Computed values

At the DFT-PBEsol level, KO₃Cl phase II shows a bulk elastic modulus of 16 GPa.